A surface Al atom (bonded to 6 Al, and to F of the adsorbate; 0.4 Å above the adsorbate-free surface's top heavy atom) beside adsorbed atomic F on bare Al(111) slab (θ = 0.91 nm⁻²) was studied in r2SCAN+rVV10, where its shortest bond length Al-Al equals 2.86 Å, its longest bond length Al-Al equals 2.87 Å and its bond length Al-F (to the adsorbate) equals 1.68 Å.